Calculations on Rh4Sb4SeS3 (R3, No. 146) (biaxially strained by +3% in the (0001) plane) with HSE06 yield a calculated band gap of 1.17 eV.